Relaxed structures from a DFT study of the ligand transfer F* + Htfac → tfac* + HF (tfac = trifluoroacetylacetonate), which hands tfac to a top Zn atom (originally bonded to 4 F and 1 O) on fluorinated wurtzite ZnO(10-10), with 11.9 F per nm²

They can include metastable forms and reference structures, such as a clean host or a free molecule. Learned potentials proposed many of the starting structures, and made any amorphous part.

A slab (C5F35H5O50Zn64), relaxed in r2SCAN+rVV10 with the first 72 atoms held:
159
Lattice="12.232 0 0 -5.4269 10.9622 0 0 0 30" pbc="T T F"
F 7.604 2.604 6
F 3.189 5.344 6
F -1.225 8.085 6
F 6.592 10.825 6
F 5.708 0.108 6.566
F 1.293 2.848 6.566
F 9.11 5.589 6.566
F 4.696 8.329 6.566
Zn 0.763 1.065 7.164
Zn 8.58 3.806 7.164
Zn 4.166 6.546 7.164
Zn -0.249 9.287 7.164
Zn 6.806 1.475 7.353
Zn 2.391 4.216 7.353
Zn -2.023 6.957 7.353
Zn 5.794 9.697 7.353
O 2.419 0.333 7.753
O 10.237 3.073 7.753
O 5.822 5.814 7.753
O 1.407 8.554 7.753
F 8.484 0.379 7.923
F 4.069 3.119 7.923
F -0.345 5.86 7.923
F 7.472 8.6 7.923
O 11.643 0.29 8.563
Zn 10.093 1.431 8.645
O 7.228 3.031 8.563
Zn 5.678 4.171 8.645
O 2.813 5.771 8.563
Zn 1.264 6.912 8.645
O -1.601 8.512 8.563
Zn -3.151 9.652 8.645
Zn 3.641 1.34 8.679
Zn -0.774 4.081 8.679
Zn 7.043 6.822 8.679
Zn 2.629 9.562 8.679
F 5.519 0.695 8.988
F 1.105 3.436 8.988
F 8.922 6.176 8.988
F 4.507 8.917 8.988
Zn 12.2 0.006 10.413
Zn 7.785 2.747 10.413
Zn 3.371 5.487 10.413
Zn -1.044 8.228 10.413
O 9.46 1.704 10.505
O 5.045 4.444 10.505
O 0.63 7.185 10.505
O -3.784 9.925 10.505
O 3.331 1.725 10.573
O -1.083 4.466 10.573
O 6.734 7.206 10.573
O 2.319 9.947 10.573
Zn 6.114 0.017 10.766
Zn 1.699 2.757 10.766
Zn -2.716 5.498 10.766
Zn 5.102 8.238 10.766
Zn 9.171 0.023 11.44
Zn 10.832 2.724 11.447
Zn 4.756 2.763 11.44
Zn 0.342 5.504 11.44
Zn 6.417 5.465 11.447
Zn -4.073 8.244 11.44
Zn 2.002 8.205 11.447
Zn -2.412 10.946 11.447
O 0.27 1.677 11.48
O 6.446 1.766 11.519
O 8.087 4.417 11.48
O 2.031 4.507 11.519
O -2.384 7.247 11.519
O 3.673 7.158 11.48
O -0.742 9.898 11.48
O 5.433 9.988 11.519
O 2.477 0.302 13.34
O 8.68 0.39 13.325
O 4.253 3.125 13.312
Zn 8.624 4.054 13.341
O 5.889 5.762 13.341
O -0.166 5.867 13.308
Zn 4.208 6.789 13.329
O 1.471 8.522 13.334
O 7.651 8.616 13.31
Zn -0.215 9.549 13.343
Zn 0.788 1.337 13.355
Zn 6.996 1.405 13.377
O 10.304 3.018 13.36
Zn 2.569 4.135 13.376
Zn -1.834 6.9 13.37
Zn 5.977 9.65 13.378
Zn 7.327 6.853 14.022
Zn 2.912 9.596 14.046
Zn 3.915 1.375 14.063
Zn -0.516 4.125 14.075
O 5.553 0.335 14.201
O 1.127 3.09 14.221
O 8.963 5.82 14.175
O 4.546 8.544 14.177
O 11.672 0.345 14.347
O 7.287 3.063 14.342
O 2.841 5.817 14.311
O -1.564 8.56 14.34
Zn 5.61 4.087 14.417
Zn 1.171 6.855 14.396
Zn -3.244 9.599 14.417
Zn 9.989 1.372 14.492
F 3.283 2.03 15.837
F 6.748 7.457 15.836
F 2.301 10.189 15.849
F -1.103 4.824 15.854
Zn 4.85 8.123 16.048
Zn 1.392 2.717 16.123
Zn 3.478 5.539 16.148
Zn 9.251 5.459 16.07
Zn 0.436 10.906 16.093
Zn 0.062 0.073 16.215
Zn 7.916 2.791 16.222
O 5.013 4.393 16.248
Zn -0.916 8.277 16.191
O 0.657 7.16 16.256
O -3.807 9.887 16.265
O 9.421 1.615 16.363
F 6.212 1.769 16.751
F -2.552 7.234 16.848
F 5.305 9.875 16.778
F 1.928 4.467 16.874
O 7.986 4.502 16.987
O 0.197 1.72 17.081
O 3.685 7.154 17.082
O -0.778 9.928 17.067
Zn 4.589 2.831 17.438
Zn 8.008 8.315 17.424
Zn 9.086 0.009 17.487
Zn 0.296 5.623 17.451
Zn 6.335 5.217 17.591
Zn 2.03 7.923 17.638
Zn -2.444 10.655 17.633
Zn 10.811 2.35 17.893
F 3.525 1.46 18.272
F -0.58 4.19 18.282
F 6.937 6.957 18.29
F 2.524 9.662 18.303
F 10.3 0.683 18.809
F 5.464 3.935 18.791
F 1.071 6.747 18.835
F -3.39 9.407 18.812
F 7.467 1.418 19.059
O 9.468 3.305 19.177
H -2.215 4.906 19.276
O -2.422 5.809 19.645
C 8.474 3.367 19.942
C 7.738 2.051 20.23
C 8.741 5.732 20.393
H -3.776 7.833 20.397
C 8.042 4.542 20.562
F 6.583 2.224 20.867
F 8.505 1.243 20.962
C 8.376 6.988 21.081
H 7.161 4.53 21.183
H 7.377 6.935 21.503
H -3.134 7.162 21.885

A slab (C5F35H5O50Zn64), relaxed in r2SCAN+rVV10 with the first 72 atoms held:
159
Lattice="12.232 0 0 -5.4269 10.9622 0 0 0 30" pbc="T T F"
F 7.604 2.604 6
F 3.189 5.344 6
F -1.225 8.085 6
F 6.592 10.825 6
F 5.708 0.108 6.566
F 1.293 2.848 6.566
F 9.11 5.589 6.566
F 4.696 8.329 6.566
Zn 0.763 1.065 7.164
Zn 8.58 3.806 7.164
Zn 4.166 6.546 7.164
Zn -0.249 9.287 7.164
Zn 6.806 1.475 7.353
Zn 2.391 4.216 7.353
Zn -2.023 6.957 7.353
Zn 5.794 9.697 7.353
O 2.419 0.333 7.753
O 10.237 3.073 7.753
O 5.822 5.814 7.753
O 1.407 8.554 7.753
F 8.484 0.379 7.923
F 4.069 3.119 7.923
F -0.345 5.86 7.923
F 7.472 8.6 7.923
O 11.643 0.29 8.563
Zn 10.093 1.431 8.645
O 7.228 3.031 8.563
Zn 5.678 4.171 8.645
O 2.813 5.771 8.563
Zn 1.264 6.912 8.645
O -1.601 8.512 8.563
Zn -3.151 9.652 8.645
Zn 3.641 1.34 8.679
Zn -0.774 4.081 8.679
Zn 7.043 6.822 8.679
Zn 2.629 9.562 8.679
F 5.519 0.695 8.988
F 1.105 3.436 8.988
F 8.922 6.176 8.988
F 4.507 8.917 8.988
Zn 12.2 0.006 10.413
Zn 7.785 2.747 10.413
Zn 3.371 5.487 10.413
Zn -1.044 8.228 10.413
O 9.46 1.704 10.505
O 5.045 4.444 10.505
O 0.63 7.185 10.505
O -3.784 9.925 10.505
O 3.331 1.725 10.573
O -1.083 4.466 10.573
O 6.734 7.206 10.573
O 2.319 9.947 10.573
Zn 6.114 0.017 10.766
Zn 1.699 2.757 10.766
Zn -2.716 5.498 10.766
Zn 5.102 8.238 10.766
Zn 9.171 0.023 11.44
Zn 10.832 2.724 11.447
Zn 4.756 2.763 11.44
Zn 0.342 5.504 11.44
Zn 6.417 5.465 11.447
Zn -4.073 8.244 11.44
Zn 2.002 8.205 11.447
Zn -2.412 10.946 11.447
O 0.27 1.677 11.48
O 6.446 1.766 11.519
O 8.087 4.417 11.48
O 2.031 4.507 11.519
O -2.384 7.247 11.519
O 3.673 7.158 11.48
O -0.742 9.898 11.48
O 5.433 9.988 11.519
O 2.481 0.288 13.344
O 8.665 0.385 13.306
Zn 0.805 1.33 13.345
O 4.241 3.132 13.31
Zn 8.615 4.053 13.336
O 5.879 5.767 13.343
O -0.144 5.87 13.326
Zn 4.186 6.79 13.347
O 7.664 8.605 13.316
Zn -0.197 9.552 13.343
Zn 6.995 1.416 13.365
O 10.311 3.041 13.351
Zn 2.558 4.153 13.384
Zn -1.821 6.896 13.367
O 1.477 8.499 13.357
Zn 5.989 9.621 13.363
Zn 7.327 6.846 14.036
Zn 2.907 9.593 14.043
Zn 3.909 1.377 14.057
Zn -0.501 4.132 14.09
O 5.56 0.356 14.18
O 1.128 3.074 14.224
O 8.966 5.811 14.154
O 4.546 8.556 14.188
O 11.663 0.337 14.305
O 7.27 3.069 14.342
O -1.535 8.553 14.323
Zn 9.994 1.37 14.406
Zn 5.584 4.098 14.422
O 2.837 5.815 14.356
Zn -3.211 9.573 14.426
Zn 1.156 6.85 14.491
F 3.321 2.026 15.846
F 6.727 7.449 15.844
F 2.315 10.274 15.833
F -1.069 4.822 15.887
Zn 9.276 5.454 16.045
Zn 0.051 0.035 16.135
Zn 5.871 0.005 16.075
Zn 1.429 2.705 16.123
Zn 4.853 8.148 16.059
Zn 7.935 2.793 16.19
Zn 3.451 5.494 16.214
Zn -0.905 8.3 16.209
O 9.463 1.621 16.273
O 5.029 4.371 16.276
O -3.834 9.871 16.254
O 0.625 7.154 16.364
F -2.638 7.299 16.646
F 6.323 1.742 16.913
F 1.823 4.475 16.858
F 5.268 9.923 16.855
O -0.875 10.028 16.918
O 8.06 4.473 17.003
O 0.302 1.622 17.095
O 3.726 7.137 17.079
Zn 9.019 0.036 17.445
Zn 8.016 8.315 17.436
Zn 4.64 2.835 17.492
Zn 6.401 5.19 17.599
Zn -2.501 10.726 17.592
Zn 10.846 2.294 17.656
Zn 0.127 5.62 17.66
Zn 2.056 7.829 17.689
F 3.527 1.497 18.295
F -0.86 4.026 18.306
F 6.995 6.931 18.308
F 2.527 9.631 18.266
F 9.856 1.104 18.829
F 5.494 3.977 18.831
F -3.289 9.379 18.787
F 1.431 6.418 18.858
O -1.418 6.482 18.863
H 9.696 5.049 19.177
F -0.073 8.77 19.263
O 8.915 4.811 19.729
C -1.666 7.122 19.913
C -0.697 8.246 20.327
C 8.695 5.735 20.63
C -2.736 6.854 20.777
H 6.65 5.283 20.862
F -1.322 9.24 20.966
F 0.232 7.748 21.154
C 7.527 5.45 21.491
H -2.947 7.543 21.579
H 7.696 4.519 22.037
H 7.333 6.259 22.19

A slab (C5F35H5O50Zn64), relaxed in r2SCAN+rVV10 with the first 72 atoms held:
159
Lattice="12.232 0 0 -5.4269 10.9622 0 0 0 30" pbc="T T F"
F 7.604 2.604 6
F 3.189 5.344 6
F -1.225 8.085 6
F 6.592 10.825 6
F 5.708 0.108 6.566
F 1.293 2.848 6.566
F 9.11 5.589 6.566
F 4.696 8.329 6.566
Zn 0.763 1.065 7.164
Zn 8.58 3.806 7.164
Zn 4.166 6.546 7.164
Zn -0.249 9.287 7.164
Zn 6.806 1.475 7.353
Zn 2.391 4.216 7.353
Zn -2.023 6.957 7.353
Zn 5.794 9.697 7.353
O 2.419 0.333 7.753
O 10.237 3.073 7.753
O 5.822 5.814 7.753
O 1.407 8.554 7.753
F 8.484 0.379 7.923
F 4.069 3.119 7.923
F -0.345 5.86 7.923
F 7.472 8.6 7.923
O 11.643 0.29 8.563
Zn 10.093 1.431 8.645
O 7.228 3.031 8.563
Zn 5.678 4.171 8.645
O 2.813 5.771 8.563
Zn 1.264 6.912 8.645
O -1.601 8.512 8.563
Zn -3.151 9.652 8.645
Zn 3.641 1.34 8.679
Zn -0.774 4.081 8.679
Zn 7.043 6.822 8.679
Zn 2.629 9.562 8.679
F 5.519 0.695 8.988
F 1.105 3.436 8.988
F 8.922 6.176 8.988
F 4.507 8.917 8.988
Zn 12.2 0.006 10.413
Zn 7.785 2.747 10.413
Zn 3.371 5.487 10.413
Zn -1.044 8.228 10.413
O 9.46 1.704 10.505
O 5.045 4.444 10.505
O 0.63 7.185 10.505
O -3.784 9.925 10.505
O 3.331 1.725 10.573
O -1.083 4.466 10.573
O 6.734 7.206 10.573
O 2.319 9.947 10.573
Zn 6.114 0.017 10.766
Zn 1.699 2.757 10.766
Zn -2.716 5.498 10.766
Zn 5.102 8.238 10.766
Zn 9.171 0.023 11.44
Zn 10.832 2.724 11.447
Zn 4.756 2.763 11.44
Zn 0.342 5.504 11.44
Zn 6.417 5.465 11.447
Zn -4.073 8.244 11.44
Zn 2.002 8.205 11.447
Zn -2.412 10.946 11.447
O 0.27 1.677 11.48
O 6.446 1.766 11.519
O 8.087 4.417 11.48
O 2.031 4.507 11.519
O -2.384 7.247 11.519
O 3.673 7.158 11.48
O -0.742 9.898 11.48
O 5.433 9.988 11.519
O 2.484 0.288 13.345
O 8.668 0.39 13.305
Zn 0.801 1.318 13.343
O 10.3 3.037 13.342
O 4.248 3.131 13.308
Zn 8.616 4.069 13.347
O 5.881 5.774 13.342
O -0.156 5.87 13.314
Zn 4.194 6.805 13.349
O 1.469 8.511 13.348
O 7.657 8.609 13.311
Zn -0.217 9.546 13.349
Zn 6.995 1.415 13.369
Zn 2.57 4.153 13.378
Zn -1.837 6.887 13.373
Zn 5.98 9.627 13.372
Zn 3.917 1.375 14.047
Zn -0.491 4.114 14.046
Zn 7.319 6.855 14.046
Zn 2.901 9.601 14.046
O 5.559 0.346 14.185
O 1.139 3.07 14.207
O 8.957 5.82 14.209
O 4.539 8.563 14.205
O 11.674 0.333 14.33
O 7.263 3.077 14.337
O 2.841 5.818 14.341
O -1.563 8.545 14.336
Zn 9.999 1.369 14.417
Zn 5.581 4.106 14.423
Zn 1.163 6.854 14.448
Zn -3.234 9.584 14.432
F 3.333 2.042 15.831
F -1.08 4.79 15.829
F 6.717 7.505 15.832
F 2.315 10.288 15.824
Zn 1.445 2.673 16.099
Zn 9.27 5.446 16.101
Zn 4.836 8.185 16.096
Zn 0.44 10.95 16.083
Zn 0.062 0.049 16.183
Zn 7.909 2.8 16.187
Zn 3.474 5.532 16.197
Zn -0.925 8.286 16.205
O 9.449 1.649 16.267
O 5.025 4.388 16.274
O 0.609 7.137 16.309
O -3.824 9.867 16.272
F 1.863 4.453 16.846
F 6.297 1.743 16.89
F -2.545 7.217 16.883
F 5.258 9.956 16.885
O -0.846 9.992 16.958
O 0.238 1.691 17.074
O 8.053 4.455 17.055
O 3.648 7.182 17.065
Zn 9.013 0.09 17.471
Zn 4.617 2.828 17.484
Zn 0.196 5.539 17.469
Zn 8.011 8.309 17.45
Zn 6.383 5.176 17.631
Zn 10.808 2.405 17.661
Zn 1.993 7.88 17.708
Zn -2.464 10.665 17.669
F 3.495 1.484 18.271
F -0.936 4.195 18.257
F 6.924 6.949 18.266
F 2.494 9.681 18.252
F 9.805 1.227 18.825
F 5.479 3.936 18.821
F 1.198 6.495 18.806
F -3.372 9.394 18.823
F -0.273 8.75 19.402
H 8.668 4.169 19.564
H -2.403 7.34 19.983
H 7.964 5.721 20.065
C 8.585 4.887 20.385
C -1.792 6.605 20.49
C 0.005 8.368 20.681
C -2.293 5.348 20.773
F 1.315 8.487 20.856
C -0.498 6.938 20.96
H 8.116 4.369 21.223
O -1.575 4.463 21.42
F -0.613 9.247 21.484
H -0.698 4.917 21.639
O 0.24 6.189 21.614

A slab (C5F34H4O50Zn64), relaxed in r2SCAN+rVV10 with the first 72 atoms held:
157
Lattice="12.232 0 0 -5.4269 10.9622 0 0 0 30" pbc="T T F"
F 7.604 2.604 6
F 3.189 5.344 6
F -1.225 8.085 6
F 6.592 10.825 6
F 5.708 0.108 6.566
F 1.293 2.848 6.566
F 9.11 5.589 6.566
F 4.696 8.329 6.566
Zn 0.763 1.065 7.164
Zn 8.58 3.806 7.164
Zn 4.166 6.546 7.164
Zn -0.249 9.287 7.164
Zn 6.806 1.475 7.353
Zn 2.391 4.216 7.353
Zn -2.023 6.957 7.353
Zn 5.794 9.697 7.353
O 2.419 0.333 7.753
O 10.237 3.073 7.753
O 5.822 5.814 7.753
O 1.407 8.554 7.753
F 8.484 0.379 7.923
F 4.069 3.119 7.923
F -0.345 5.86 7.923
F 7.472 8.6 7.923
O 11.643 0.29 8.563
Zn 10.093 1.431 8.645
O 7.228 3.031 8.563
Zn 5.678 4.171 8.645
O 2.813 5.771 8.563
Zn 1.264 6.912 8.645
O -1.601 8.512 8.563
Zn -3.151 9.652 8.645
Zn 3.641 1.34 8.679
Zn -0.774 4.081 8.679
Zn 7.043 6.822 8.679
Zn 2.629 9.562 8.679
F 5.519 0.695 8.988
F 1.105 3.436 8.988
F 8.922 6.176 8.988
F 4.507 8.917 8.988
Zn 12.2 0.006 10.413
Zn 7.785 2.747 10.413
Zn 3.371 5.487 10.413
Zn -1.044 8.228 10.413
O 9.46 1.704 10.505
O 5.045 4.444 10.505
O 0.63 7.185 10.505
O -3.784 9.925 10.505
O 3.331 1.725 10.573
O -1.083 4.466 10.573
O 6.734 7.206 10.573
O 2.319 9.947 10.573
Zn 6.114 0.017 10.766
Zn 1.699 2.757 10.766
Zn -2.716 5.498 10.766
Zn 5.102 8.238 10.766
Zn 9.171 0.023 11.44
Zn 10.832 2.724 11.447
Zn 4.756 2.763 11.44
Zn 0.342 5.504 11.44
Zn 6.417 5.465 11.447
Zn -4.073 8.244 11.44
Zn 2.002 8.205 11.447
Zn -2.412 10.946 11.447
O 0.27 1.677 11.48
O 6.446 1.766 11.519
O 8.087 4.417 11.48
O 2.031 4.507 11.519
O -2.384 7.247 11.519
O 3.673 7.158 11.48
O -0.742 9.898 11.48
O 5.433 9.988 11.519
O 2.479 0.298 13.341
O 8.656 0.395 13.306
O 10.31 3.036 13.35
O 4.242 3.131 13.309
Zn 8.614 4.047 13.34
O 5.887 5.771 13.343
O -0.159 5.869 13.322
Zn 4.198 6.794 13.342
O 1.479 8.512 13.342
O 7.667 8.602 13.313
Zn -0.194 9.559 13.34
Zn 0.8 1.34 13.351
Zn 6.979 1.414 13.379
Zn 2.556 4.147 13.383
Zn -1.842 6.893 13.381
Zn 5.991 9.619 13.361
Zn 7.342 6.84 14.039
Zn 2.91 9.601 14.035
Zn 3.905 1.382 14.061
Zn -0.512 4.134 14.091
O 5.548 0.349 14.218
O 1.123 3.084 14.237
O 8.964 5.788 14.188
O 4.542 8.56 14.182
O 11.659 0.334 14.301
O 2.841 5.817 14.335
O -1.529 8.564 14.317
Zn 9.99 1.37 14.416
O 7.268 3.069 14.354
Zn 5.586 4.102 14.418
Zn 1.164 6.856 14.441
Zn -3.213 9.576 14.414
F 3.318 2.051 15.845
F 6.717 7.501 15.814
F 2.302 10.24 15.829
F -1.102 4.822 15.892
Zn 0.065 0.031 16.126
Zn 1.422 2.722 16.145
Zn 9.232 5.447 16.113
Zn 4.852 8.167 16.059
Zn 0.414 10.918 16.108
Zn 7.914 2.798 16.21
Zn 3.46 5.509 16.188
Zn -0.94 8.272 16.205
O -3.8 9.895 16.246
O 9.453 1.635 16.278
O 5.024 4.38 16.267
O 0.644 7.169 16.306
F -2.73 7.348 16.495
F 6.299 1.722 16.896
F 1.828 4.51 16.862
F 5.26 9.938 16.855
O 0.293 1.616 17.077
O 8.038 4.452 17.087
O 3.698 7.158 17.059
O -0.799 9.932 17.071
Zn 9.014 0.063 17.447
Zn 7.989 8.327 17.42
Zn 4.623 2.822 17.474
Zn 0.088 5.614 17.545
Zn 6.36 5.187 17.627
Zn 2.039 7.922 17.568
Zn -2.473 10.676 17.614
Zn 10.855 2.306 17.677
F 3.529 1.462 18.277
F -0.675 3.965 18.313
F 6.925 6.956 18.26
F 2.477 9.683 18.259
O -1.437 6.499 18.57
F 9.844 1.126 18.835
F 5.433 3.96 18.822
F -3.376 9.395 18.797
O 1.316 6.576 18.894
C -1.468 6.589 19.825
H 8.747 5.956 19.969
C 0.972 6.719 20.136
H -3.206 7.645 20.373
C -2.804 6.632 20.484
C -0.295 6.694 20.639
F 2.93 7.923 20.613
F 2.937 5.798 21.037
C 2.178 6.902 21.054
H -2.752 6.393 21.544
H -0.421 6.786 21.707
F 1.835 7.154 22.322

A slab (C5F35H5O50Zn64), relaxed in r2SCAN+rVV10 with the first 72 atoms held:
159
Lattice="12.232 0 0 -5.4269 10.9622 0 0 0 30" pbc="T T F"
F 7.604 2.604 6
F 3.189 5.344 6
F -1.225 8.085 6
F 6.592 10.825 6
F 5.708 0.108 6.566
F 1.293 2.848 6.566
F 9.11 5.589 6.566
F 4.696 8.329 6.566
Zn 0.763 1.065 7.164
Zn 8.58 3.806 7.164
Zn 4.166 6.546 7.164
Zn -0.249 9.287 7.164
Zn 6.806 1.475 7.353
Zn 2.391 4.216 7.353
Zn -2.023 6.957 7.353
Zn 5.794 9.697 7.353
O 2.419 0.333 7.753
O 10.237 3.073 7.753
O 5.822 5.814 7.753
O 1.407 8.554 7.753
F 8.484 0.379 7.923
F 4.069 3.119 7.923
F -0.345 5.86 7.923
F 7.472 8.6 7.923
O 11.643 0.29 8.563
Zn 10.093 1.431 8.645
O 7.228 3.031 8.563
Zn 5.678 4.171 8.645
O 2.813 5.771 8.563
Zn 1.264 6.912 8.645
O -1.601 8.512 8.563
Zn -3.151 9.652 8.645
Zn 3.641 1.34 8.679
Zn -0.774 4.081 8.679
Zn 7.043 6.822 8.679
Zn 2.629 9.562 8.679
F 5.519 0.695 8.988
F 1.105 3.436 8.988
F 8.922 6.176 8.988
F 4.507 8.917 8.988
Zn 12.2 0.006 10.413
Zn 7.785 2.747 10.413
Zn 3.371 5.487 10.413
Zn -1.044 8.228 10.413
O 9.46 1.704 10.505
O 5.045 4.444 10.505
O 0.63 7.185 10.505
O -3.784 9.925 10.505
O 3.331 1.725 10.573
O -1.083 4.466 10.573
O 6.734 7.206 10.573
O 2.319 9.947 10.573
Zn 6.114 0.017 10.766
Zn 1.699 2.757 10.766
Zn -2.716 5.498 10.766
Zn 5.102 8.238 10.766
Zn 9.171 0.023 11.44
Zn 10.832 2.724 11.447
Zn 4.756 2.763 11.44
Zn 0.342 5.504 11.44
Zn 6.417 5.465 11.447
Zn -4.073 8.244 11.44
Zn 2.002 8.205 11.447
Zn -2.412 10.946 11.447
O 0.27 1.677 11.48
O 6.446 1.766 11.519
O 8.087 4.417 11.48
O 2.031 4.507 11.519
O -2.384 7.247 11.519
O 3.673 7.158 11.48
O -0.742 9.898 11.48
O 5.433 9.988 11.519
O 2.481 0.299 13.34
O 8.658 0.387 13.306
Zn 0.802 1.34 13.348
O 4.246 3.132 13.312
Zn 8.614 4.047 13.336
O 5.883 5.769 13.345
O -0.149 5.872 13.323
Zn 4.19 6.79 13.346
O 7.663 8.607 13.309
Zn -0.194 9.55 13.339
Zn 6.982 1.411 13.374
O 10.31 3.038 13.35
Zn 2.561 4.152 13.383
Zn -1.827 6.894 13.37
O 1.477 8.499 13.353
Zn 5.989 9.626 13.362
Zn 7.331 6.847 14.034
Zn 2.908 9.593 14.038
Zn 3.909 1.382 14.06
Zn -0.508 4.135 14.093
O 5.551 0.343 14.208
O 1.127 3.084 14.228
O 8.962 5.804 14.163
O 4.547 8.559 14.18
O 11.665 0.338 14.307
O 7.268 3.066 14.345
O -1.541 8.561 14.321
Zn 9.991 1.368 14.41
Zn 5.587 4.103 14.43
O 2.847 5.811 14.355
Zn -3.221 9.582 14.408
Zn 1.166 6.842 14.476
F 3.309 2.023 15.85
F 6.746 7.513 15.823
F 2.314 10.243 15.834
F -1.083 4.831 15.879
Zn 0.06 0.051 16.141
Zn 1.418 2.733 16.134
Zn 9.255 5.439 16.057
Zn 4.866 8.164 16.052
Zn 0.431 10.915 16.095
Zn 7.917 2.784 16.196
Zn 3.473 5.494 16.215
Zn -0.925 8.271 16.188
O -3.809 9.899 16.242
O 9.452 1.618 16.273
O 5.043 4.367 16.285
O 0.633 7.157 16.341
F -2.67 7.303 16.615
F 6.312 1.71 16.894
F 1.833 4.496 16.875
F 5.273 9.934 16.86
O 8.07 4.447 17.044
O -0.811 9.946 17.038
O 0.281 1.646 17.087
O 3.732 7.15 17.06
Zn 8 8.33 17.42
Zn 9.016 0.041 17.452
Zn 4.633 2.812 17.472
Zn 2.066 7.857 17.63
Zn -2.483 10.702 17.577
Zn 10.829 2.319 17.664
Zn 6.416 5.151 17.682
Zn 0.128 5.651 17.669
F 3.539 1.458 18.286
F -0.841 4.045 18.3
F 6.987 6.935 18.277
F 2.489 9.651 18.272
F 9.848 1.116 18.828
F 5.478 3.907 18.83
O -1.413 6.519 18.809
F -3.338 9.403 18.782
F 1.417 6.507 18.862
H -0.389 8.937 19.041
H -2.533 5.194 19.198
O 8.944 4.994 19.805
C -1.553 7.312 19.781
C -0.615 8.445 19.991
H 0.321 8.038 20.386
C 8.829 5.989 20.649
C -2.62 7.1 20.709
H -1.015 9.174 20.692
F 6.533 5.612 20.94
H -2.817 7.836 21.471
C 7.679 5.756 21.614
F 7.887 4.639 22.322
F 7.539 6.773 22.469

A slab (C5F35H5O50Zn64), relaxed in r2SCAN+rVV10 with the first 72 atoms held:
159
Lattice="12.232 0 0 -5.4269 10.9622 0 0 0 30" pbc="T T F"
F 7.604 2.604 6
F 3.189 5.344 6
F -1.225 8.085 6
F 6.592 10.825 6
F 5.708 0.108 6.566
F 1.293 2.848 6.566
F 9.11 5.589 6.566
F 4.696 8.329 6.566
Zn 0.763 1.065 7.164
Zn 8.58 3.806 7.164
Zn 4.166 6.546 7.164
Zn -0.249 9.287 7.164
Zn 6.806 1.475 7.353
Zn 2.391 4.216 7.353
Zn -2.023 6.957 7.353
Zn 5.794 9.697 7.353
O 2.419 0.333 7.753
O 10.237 3.073 7.753
O 5.822 5.814 7.753
O 1.407 8.554 7.753
F 8.484 0.379 7.923
F 4.069 3.119 7.923
F -0.345 5.86 7.923
F 7.472 8.6 7.923
O 11.643 0.29 8.563
Zn 10.093 1.431 8.645
O 7.228 3.031 8.563
Zn 5.678 4.171 8.645
O 2.813 5.771 8.563
Zn 1.264 6.912 8.645
O -1.601 8.512 8.563
Zn -3.151 9.652 8.645
Zn 3.641 1.34 8.679
Zn -0.774 4.081 8.679
Zn 7.043 6.822 8.679
Zn 2.629 9.562 8.679
F 5.519 0.695 8.988
F 1.105 3.436 8.988
F 8.922 6.176 8.988
F 4.507 8.917 8.988
Zn 12.2 0.006 10.413
Zn 7.785 2.747 10.413
Zn 3.371 5.487 10.413
Zn -1.044 8.228 10.413
O 9.46 1.704 10.505
O 5.045 4.444 10.505
O 0.63 7.185 10.505
O -3.784 9.925 10.505
O 3.331 1.725 10.573
O -1.083 4.466 10.573
O 6.734 7.206 10.573
O 2.319 9.947 10.573
Zn 6.114 0.017 10.766
Zn 1.699 2.757 10.766
Zn -2.716 5.498 10.766
Zn 5.102 8.238 10.766
Zn 9.171 0.023 11.44
Zn 10.832 2.724 11.447
Zn 4.756 2.763 11.44
Zn 0.342 5.504 11.44
Zn 6.417 5.465 11.447
Zn -4.073 8.244 11.44
Zn 2.002 8.205 11.447
Zn -2.412 10.946 11.447
O 0.27 1.677 11.48
O 6.446 1.766 11.519
O 8.087 4.417 11.48
O 2.031 4.507 11.519
O -2.384 7.247 11.519
O 3.673 7.158 11.48
O -0.742 9.898 11.48
O 5.433 9.988 11.519
O 2.469 0.298 13.335
O 8.658 0.407 13.303
O 10.308 3.045 13.35
O 4.251 3.14 13.31
Zn 8.609 4.052 13.344
O 5.875 5.748 13.342
O -0.15 5.868 13.327
Zn 4.197 6.785 13.342
O 1.49 8.5 13.345
O 7.659 8.59 13.323
Zn -0.182 9.544 13.329
Zn 0.793 1.353 13.356
Zn 6.988 1.437 13.381
Zn 2.555 4.143 13.386
Zn -1.836 6.887 13.38
Zn 5.995 9.628 13.356
Zn 3.922 1.369 14.012
Zn 7.333 6.822 14.03
Zn 2.921 9.605 14.01
Zn -0.514 4.135 14.107
O 5.561 0.34 14.184
O 1.122 3.089 14.248
O 8.968 5.791 14.186
O 4.55 8.559 14.165
O 11.64 0.348 14.288
O -1.523 8.563 14.309
Zn 9.973 1.392 14.431
O 7.256 3.088 14.366
O 2.855 5.804 14.355
Zn -3.205 9.57 14.397
Zn 5.566 4.108 14.463
Zn 1.176 6.847 14.453
F 3.346 2.09 15.772
F 6.62 7.274 15.827
F 2.33 10.236 15.81
F -1.122 4.834 15.902
Zn 4.841 8.185 16.041
Zn 0.045 0.053 16.11
Zn 9.225 5.476 16.12
Zn 0.446 10.892 16.066
Zn 1.449 2.72 16.164
Zn 7.883 2.861 16.243
Zn 3.449 5.506 16.223
Zn -0.928 8.278 16.201
O -3.819 9.915 16.219
O 9.416 1.682 16.287
O 0.647 7.171 16.314
O 5.023 4.373 16.362
F -2.734 7.383 16.475
F 6.292 1.707 16.827
F 5.243 9.956 16.825
F 1.82 4.513 16.88
O 0.256 1.643 17.044
O 3.697 7.174 17.049
O -0.806 9.961 17.031
O 7.956 4.544 17.076
Zn 9.001 0.083 17.439
Zn 4.593 2.743 17.408
Zn 8.053 8.431 17.439
Zn 6.348 5.47 17.523
Zn 0.077 5.628 17.567
Zn 2.047 7.925 17.591
Zn -2.469 10.714 17.576
Zn 10.838 2.329 17.68
F 3.258 1.541 18.167
F 2.442 9.712 18.243
F -0.7 3.986 18.327
F 6.974 7.187 18.293
O -1.459 6.53 18.564
F 9.857 1.116 18.828
F -3.289 9.47 18.819
O 1.303 6.59 18.906
F 5.315 3.031 19.173
F 5.354 5.281 19.197
H 5.317 4.184 19.32
C -1.495 6.664 19.815
H 8.659 6.202 19.914
C 0.947 6.779 20.142
C -2.827 6.761 20.476
H -3.13 7.814 20.466
C -0.324 6.779 20.632
F 2.95 7.93 20.562
C 2.144 6.981 21.067
F 2.851 5.847 21.158
H -2.792 6.429 21.513
H -0.458 6.913 21.695
F 1.788 7.351 22.302
